Computed values

[HSE06 hybrid DFT] substitutional N on the O site near the interface of SiO₂ on the polar faces of GaN, 1.3 Å deep in a-SiO₂ on Ga-face GaN (0001), interface 1, 1 Ga + 1 Si neighbours (remark: one site in one model; this method missed its lab check): isotropic N-14 hyperfine coupling of the atom with the most spin (charge state 0) = 23.8 MHz